Calculated properties

monoclinic GaV$_2$O$_4$F (C2/m) by r2SCAN+U -> largest atomic moment 1.53 μB, magnetisation 0.00 T, lead of parallel spins over the best other order -2 meV per magnetic atom